First-principles data

According to PBEsol, Al8Cu3Ir (space group #89) has a volume per atom of 14.8 A^3/atom.